luzonite Ga3AlAs4 (space group P-43m, cubic), point defect Mn_Ga, an ordered alloy, in the growth that favours it most, with chemical potentials relative to the elements of -1.03 eV for Mn and -0.9 eV for Ga
functional: r2SCAN with HSE06 band edges
remark: not converged with the cell's size; not checked against measurements
E_form at the VBM (q = 0): 1.22 eV